DFT results

| Formula | Symmetry | System | Theory | Result |
|---|---|---|---|---|
| monoclinic Al$_{2}$Ga$_{4}$N$_{4}$SbP | Cm, monoclinic | -1.5% biaxial strain in the (100) plane | r²SCAN | lattice constant a 6.022 Å; lattice constant b 10.22 Å; lattice constant c 5.898 Å; density 5.241 g/cm³; mean distance to the nearest neighbour 2.003 Å; shortest distance from N to its first shell of neighbours 1.884 Å |
| orthorhombic Ga$_{3}$In$_{2}$AsSb$_{4}$ | Imm2, orthorhombic | - | r²SCAN | lattice constant a 4.383 Å; lattice constant b 4.395 Å; lattice constant c 31.15 Å; density 5.539 g/cm³; mean distance to the nearest neighbour 2.654 Å |
| monoclinic Sc$_{5}$LaO$_{9}$ | Cm, monoclinic | -2.4% uniaxial strain along [010] | r²SCAN | lattice constant a 13.92 Å; lattice constant b 3.184 Å; lattice constant c 8.203 Å; density 4.727 g/cm³; mean distance to the nearest neighbour 2.093 Å; shortest distance from La to its first shell of neighbours 2.273 Å |
| orthorhombic Hg$_{2}$MgS$_{3}$ | Imm2, orthorhombic | - | r²SCAN | lattice constant a 4.144 Å; lattice constant b 12.37 Å; lattice constant c 5.810 Å; density 5.818 g/cm³; mean distance to the nearest neighbour 2.488 Å |
| orthorhombic ordered TiGe$_{0.5}$Si$_{1.5}$ | Pmm2, orthorhombic | - | r²SCAN | lattice constant a 2.981 Å; lattice constant b 3.437 Å; lattice constant c 8.468 Å; density 4.836 g/cm³; mean distance to the nearest neighbour 2.657 Å |
| monoclinic Cd$_{2}$Hg$_{2}$Se$_{3}$Te | Pm, monoclinic | -1.5% biaxial strain in the (100) plane | r²SCAN | lattice constant a 7.327 Å; lattice constant b 4.361 Å; lattice constant c 7.567 Å; density 6.803 g/cm³; mean distance to the nearest neighbour 2.669 Å; shortest distance from Se to its first shell of neighbours 2.627 Å |
| Ag4SnSb | P4mm | - | r²SCAN | lattice constant a 4.248 Å; lattice constant c 6.899 Å; density 8.962 g/cm³; mean distance to the nearest neighbour 2.843 Å; mean distance from Ag to its 9 nearest neighbours 2.948 Å |
| tetragonal RuTa$_{2}$Zr | P4mm, tetragonal | - | r²SCAN | lattice constant a 3.215 Å; lattice constant c 6.878 Å; density 12.94 g/cm³; mean distance to the nearest neighbour 2.798 Å |
| monoclinic TeAsI | P2$_{1}$/m, monoclinic | - | r2SCAN+D3(BJ) | lattice constant a 6.905 Å; lattice constant b 4.047 Å; lattice constant c 7.085 Å; density 5.527 g/cm³; mean distance to the nearest neighbour 2.825 Å; mean distance from As to its 6 nearest neighbours 2.929 Å |
| tetragonal ZnAgAu$_{2}$ | P4/mmm, tetragonal | - | r²SCAN | lattice constant a 2.983 Å; lattice constant c 7.417 Å; density 14.27 g/cm³; mean distance to the nearest neighbour 2.757 Å; mean distance from Zn to its 12 nearest neighbours 2.796 Å |
| tetragonal gallium tantalate | I4$_{1}$md, tetragonal | - | r²SCAN | lattice constant a 6.559 Å; lattice constant c 6.051 Å; density 8.028 g/cm³; mean distance to the nearest neighbour 1.951 Å |
| triclinic Al$_{2}$BeTe$_{3}$Se | P1, triclinic | +1.5% uniaxial strain along [100] | r²SCAN | lattice constant a 5.850 Å; lattice constant b 5.747 Å; lattice constant c 7.034 Å; density 4.502 g/cm³; mean distance to the nearest neighbour 2.415 Å; shortest distance from Te to its first shell of neighbours 2.477 Å |